* wurtzite GaN, Sc-for-Ga substitution neighboring a Mn-for-Ga substitution, charge -1, spin 5/2, about Cs symmetry, nucleus: Ga with 4 N at 1.91 to 1.96 Å, 3.21 Å from the atom with the most spin, mean of 4 alike: DD-PBE0 on HSE06 geometries (remark: the isotropic part lacks core polarization) A_iso(⁶⁹Ga) 10.6 MHz, dipolar hyperfine coupling T(⁶⁹Ga) (A∥ = A_iso + 2T) 0.61 MHz